Simulation summary

r2SCANh run on LiB3N (P-3m1) finished: magnetic moment per atom = 0.00 μB/atom
HSE06 run on trigonal TiZr₂Ba₃O₉ (P3̄m1) finished: magnetic moment per atom = 0.00 μB/atom
r2SCAN run on Sr5Ru3H16 (Imm2) finished: magnetic moment per atom = 0.00 μB/atom
r2SCAN run on hexagonal ScBe₃N₃ (P6₃/mmc) finished: magnetic moment per atom = 0.00 μB/atom
HSE06 run on monoclinic potassium digermanate (P2₁/c) finished: magnetic moment per atom = 0.00 μB/atom
r2SCAN+rVV10 run on monoclinic InPd₂Sr₂ (C2/c) finished: magnetic moment per atom = 0.00 μB/atom
r2SCAN run on orthorhombic LaCa₂LiSeS₃ (Pnma) finished: magnetic moment per atom = 0.00 μB/atom
r2SCAN run on tetragonal WGeSi (I4mm) finished: magnetic moment per atom = 0.00 μB/atom
r2SCAN run on tetragonal ThLa₂O₃Te₂ (P4/nmm) finished: magnetic moment per atom = 0.00 μB/atom
r2SCAN run on monoclinic NpAgO₄ (P2₁/c) finished: magnetic moment per atom = 0.00 μB/atom
r2SCAN+rVV10 run on monoclinic Bi₄Sn₂Pt₃Rh₃ (C2/m) finished: magnetic moment per atom = 0.00 μB/atom
r2SCAN+rVV10 run on monoclinic Mg₄CdIn₄Ga₂O₂₄P₄ (C2/m) finished: magnetic moment per atom = 0.00 μB/atom
r2SCAN run on monoclinic indium antimonate (P2₁/c) finished: magnetic moment per atom = 0.00 μB/atom
r2SCAN run on orthorhombic W₅TiGe₂ (Pmma) finished: magnetic moment per atom = 0.00 μB/atom
r2SCAN+U run on Sr2Fe2O5 (Ima2) finished: magnetic moment per atom = 0.00 μB/atom
r2SCAN run on triclinic W₂Cu₃O₈ (P1̄) (remark: the magnetic order is undecided) finished: magnetic moment per atom = 0.08 μB/atom
r2SCAN+rVV10 run on orthorhombic MgPb₂CaTe₂O₁₂ (Cmm2) finished: magnetic moment per atom = 0.00 μB/atom
r2SCAN+rVV10 run on CsTi3Bi4 (R-3m) finished: magnetic moment per atom = 0.00 μB/atom
r2SCAN+rVV10 run on orthorhombic Bi₁₀Ti₆La₂Cs (Fmmm) (remark: the magnetic order is undecided) finished: magnetic moment per atom = 0.03 μB/atom
r2SCAN run on tetragonal Re₅K₃Rb₂O₂₀ (I4̄) finished: magnetic moment per atom = 0.00 μB/atom
r2SCAN run on rhombohedral Ga₂Mg₂O₃ (R3̄m) finished: magnetic moment per atom = 0.00 μB/atom
HSEsol run on monoclinic BeCu₂SiTeSe₃ (Pc) finished: magnetic moment per atom = 0.00 μB/atom
r2SCAN run on monoclinic Sr₂As₇I (P2₁/m) finished: magnetic moment per atom = 0.00 μB/atom
r2SCAN+rVV10 run on hexagonal PdTe₃ (P6₃mc) finished: magnetic moment per atom = 0.00 μB/atom